Simulation summary

Task: estimate the PET-OMat-S (machine-learned potential) result for the (001) surface of CoPTe [P213, cubic] (slab thickness = 11.5 Å).
Answer: γ_surf 0.74 J/m^2